Calculated properties

With HSE06-D3(BJ)//r2SCAN+rVV10 with a CCSD(T) cluster correction, we obtain for the reaction O-B(OiPr)2* + H2O → O-B(OH)(OiPr)* + iPrOH (co-reactant's ligand exchange; following O-H* + B(OiPr)3 → O-B(OiPr)2* + iPrOH; the grafted B is bonded to one O of the surface) on α-cristobalite SiO2(101) with 4.9 single silanols per nm² (1.63 nm² cell) (remark: r2SCAN+rVV10 missed its lab check on barriers) an E_act (adsorbed reactants → TS) of 0.88 eV, a transition-state energy relative to the separated reactants of 0.28 eV, a backward activation energy from the adsorbed product complex of 0.61 eV and an effective activation barrier E_eff (maximum height of any state above any preceding state, desorption included) of 1.15 eV.

Calculations on the etch step (*Si)2(*SiH)Si(OH) + HF(g) + HF(g) → (*Si)2SiF(OH) + *SiH2 + HF(g) (HF breaking the Si-Si dimer bond, with a second HF as the proton's relay) on Si(100)-(2×1) with one OH and one H on each dimer, all OH on the same side of the dimer row (1.18 nm² cell) with HSE06-D3(BJ)//r2SCAN+rVV10 (remark: r2SCAN+rVV10 missed its lab check on barriers; a higher saddle may lie on the way; the surface is metastable, as it has a lower form) yield an E(TS) − E(adsorbed state) of 2.12 eV, a transition-state energy relative to the separated reactants of 0.75 eV and a backward barrier from the adsorbed product state of 2.48 eV.